formula, system, theory, remark, result
Ru at the Σ27 (115)[1-10] symmetric tilt grain boundary in fcc Cu, "substituting on the most open Cu site, one solute atom per 1.00 nm²", r2SCAN, this method missed its lab check, "ΔE_seg (bulk Cu substitutional reference, negative = exothermic segregation) -0.19 eV"
Si at the coincidence interface of Cu(111) with Ti-terminated TiN(111), "one solute atom per 0.66 nm², matched at 4:3 surface cells, rotated by 30°, TiN strained by -2.4% and -2.4%", RPBE, "not checked against measurements; an idealized interface, with no sites tried inside the TiN", "minimum segregation energy over all sites, relative to a substitutional site in bulk Cu (negative if bound) -0.54 eV"